r2SCAN+rVV10 run on clean (001) face of HfO2 in the monoclinic phase, surface O atom (bonded to 2 Hf, and to O of the adsorbate; 0.3 Å below the adsorbate-free surface's top heavy atom) beside adsorbed atomic O, coverage 0.95 per nm² (remark: the surface is metastable, as it has a lower form) finished: O-Hf bond length (min) = 2.23 angstrom, distance from O to its farthest bonded Hf neighbor = 2.24 angstrom, surface–adsorbate O–O bond distance = 1.49 angstrom